DFT results

Crystal  Space group  Method  net magnetic moment μ [μ_B/atom]
CrTe5  P2/m  r²SCAN+rVV10  0.0
Mn2Pd5In  Pbam  r²SCAN  1.2